Simulation summary

crystal & space group & theory & formation enthalpy [eV atom⁻¹] \\
\hline
ScRuNiAl & F-43m & DFT-LDA & -0.68 \\